Calculated properties

r2SCAN gives the Y-Au-Al compound Y3Au4Al4 in Immm a ħω_p (intraband, unscreened) of 4.54 eV, a minimum Drude plasma frequency over polarization directions of 3.42 eV, a lowest bulk plasmon energy of 12.58 eV, a LSPR quality factor −ε′/ε″ (λ = 633 nm) of 0.60, an absorptance averaged over the solar spectrum in the opaque limit of 40 % and a daylight transmittance of a 10 nm film of 46 %.

r2SCAN predicts that Ti2GeSi3 in Pmmn has a ħω_p (intraband, unscreened) of 3.00 eV, a minimum Drude plasma frequency over polarization directions of 1.98 eV, a lowest bulk plasmon energy of 19.03 eV, an absorptance averaged over the solar spectrum in the opaque limit of 47 %, a daylight transmittance of a 10 nm film of 19 % and a bandwidth of hyperbolic dispersion of 0.00 eV.

r2SCAN gives Y2RuAu in P4/mmm a ħω_p (intraband, unscreened) of 5.68 eV, a minimum Drude plasma frequency over polarization directions of 5.54 eV, a lowest bulk plasmon energy of 11.35 eV, a LSPR quality factor −ε′/ε″ (λ = 633 nm) of 0.31, an absorptance averaged over the solar spectrum in the opaque limit of 40 % and a daylight transmittance of a 10 nm film of 35 %.

r2SCAN gives the nickel aluminum germanide Ni8AlGe2 in Immm a ħω_p (intraband, unscreened) of 3.84 eV, a minimum Drude plasma frequency over polarization directions of 3.27 eV, a lowest bulk plasmon energy of 18.09 eV, a LSPR quality factor −ε′/ε″ (λ = 633 nm) of 0.65, an absorptance averaged over the solar spectrum in the opaque limit of 36 % and a daylight transmittance of a 10 nm film of 31 %.

r2SCAN gives the gallium hafnium selenide GaHfSe in P4/nmm a ħω_p (intraband, unscreened) of 4.81 eV, a minimum Drude plasma frequency over polarization directions of 1.35 eV, a lowest bulk plasmon energy of 19.06 eV, an absorptance averaged over the solar spectrum in the opaque limit of 52 %, a daylight transmittance of a 10 nm film of 40 % and a bandwidth of hyperbolic dispersion of 0.37 eV.

r2SCAN predicts that Y2PdPt4Si3 in P-4m2 has a ħω_p (intraband, unscreened) of 4.34 eV, a minimum Drude plasma frequency over polarization directions of 2.65 eV, a lowest bulk plasmon energy of 16.75 eV, a LSPR quality factor −ε′/ε″ (λ = 633 nm) of 0.23, an absorptance averaged over the solar spectrum in the opaque limit of 42 % and a daylight transmittance of a 10 nm film of 36 %.

r2SCAN gives the Sc-Zr-Ti-Al compound ScZrTiAl in P4/nmm a ħω_p (intraband, unscreened) of 2.33 eV, a minimum Drude plasma frequency over polarization directions of 2.28 eV, a lowest bulk plasmon energy of 15.17 eV, a LSPR quality factor −ε′/ε″ (λ = 633 nm) of 0.01, an absorptance averaged over the solar spectrum in the opaque limit of 39 % and a daylight transmittance of a 10 nm film of 20 %.

r2SCAN gives the Sc-Fe-Zn compound Sc3Fe2Zn in P4/mmm a ħω_p (intraband, unscreened) of 4.20 eV, a minimum Drude plasma frequency over polarization directions of 3.47 eV, a lowest bulk plasmon energy of 13.25 eV, a LSPR quality factor −ε′/ε″ (λ = 633 nm) of 0.11, an absorptance averaged over the solar spectrum in the opaque limit of 45 % and a daylight transmittance of a 10 nm film of 35 %.

r2SCAN predicts that the Mg-Zn compound Mg2Zn in I4/mcm has a ħω_p (intraband, unscreened) of 7.43 eV, a minimum Drude plasma frequency over polarization directions of 7.32 eV, a lowest bulk plasmon energy of 11.60 eV, a LSPR quality factor −ε′/ε″ (λ = 633 nm) of 1.8, an absorptance averaged over the solar spectrum in the opaque limit of 15 % and a daylight transmittance of a 10 nm film of 19 %.

r2SCAN gives the Ce-Rh compound CeRh3 in Pm-3m a ħω_p (intraband, unscreened) of 5.50 eV, a lowest bulk plasmon energy of 10.60 eV, a LSPR quality factor −ε′/ε″ (λ = 633 nm) of 0.77, an absorptance averaged over the solar spectrum in the opaque limit of 38 %, a daylight transmittance of a 10 nm film of 29 % and an average interband ε₂ between 800 and 2500 nm of 39.

r2SCAN predicts that the Hf-Ga-Al compound HfGa2Al8 in Immm has a ħω_p (intraband, unscreened) of 5.58 eV, a lowest bulk plasmon energy of 15.32 eV, a LSPR quality factor −ε′/ε″ (λ = 633 nm) of 0.32, an absorptance averaged over the solar spectrum in the opaque limit of 28 %, a daylight transmittance of a 10 nm film of 12 % and a bandwidth of hyperbolic dispersion of 0.00 eV.

r2SCAN predicts that Cu2Au4AlSn in R-3m has a ħω_p (intraband, unscreened) of 7.47 eV, a lowest bulk plasmon energy of 12.33 eV, a LSPR quality factor −ε′/ε″ (λ = 633 nm) of 0.74, an absorptance averaged over the solar spectrum in the opaque limit of 26 %, a daylight transmittance of a 10 nm film of 23 % and a bandwidth of hyperbolic dispersion of 0.00 eV.

r2SCAN gives the In-Ga compound InGa4 in I4/mmm a ħω_p (intraband, unscreened) of 7.06 eV, a minimum Drude plasma frequency over polarization directions of 5.31 eV, a lowest bulk plasmon energy of 13.07 eV, a LSPR quality factor −ε′/ε″ (λ = 633 nm) of 0.70, an absorptance averaged over the solar spectrum in the opaque limit of 22 % and a daylight transmittance of a 10 nm film of 8 %.

r2SCAN predicts that the Hf-Zr-Fe-Co compound HfZrFeCo in F-43m has a ħω_p (intraband, unscreened) of 4.69 eV, a lowest bulk plasmon energy of 14.58 eV, an absorptance averaged over the solar spectrum in the opaque limit of 47 %, a daylight transmittance of a 10 nm film of 20 % and an average interband ε₂ between 800 and 2500 nm of 17.

r2SCAN predicts that GaTi4SiC2 in P-6m2 has a ħω_p (intraband, unscreened) of 3.62 eV, a minimum Drude plasma frequency over polarization directions of 2.91 eV, a lowest bulk plasmon energy of 17.21 eV, an absorptance averaged over the solar spectrum in the opaque limit of 47 %, a daylight transmittance of a 10 nm film of 26 % and a bandwidth of hyperbolic dispersion of 0.00 eV.

r2SCAN+rVV10 gives the silver magnesium indium selenide AgMgIn4Se8 in R3m a ħω_p (intraband, unscreened) of 1.51 eV, a minimum Drude plasma frequency over polarization directions of 1.45 eV, a lowest bulk plasmon energy of 15.79 eV, an absorptance averaged over the solar spectrum in the opaque limit of 76 %, a daylight transmittance of a 10 nm film of 70 % and a bandwidth of hyperbolic dispersion of 0.00 eV.